Calculated properties

When the (10$\bar{1}$0) surface plane of hexagonal In$_{6}$Ag$_{3}$Sr$_{2}$ (P$\bar{6}$2m) (14.6 Å thick layer) is calculated with HSE06 hybrid DFT (remark: doubtful: it includes the strain energy of another functional's geometry), the surface energy σ is 0.67 J/m^2.

When $\mathrm{V_{C}}^{0}$ in InHf$_{2}$C MAX phase (P6$_{3}$/mmc) (32-atom simulation cell, with respect to the elemental phases) is calculated with PET-OMat-S (machine-learned potential), the E$_{f}$ is 3.37 eV.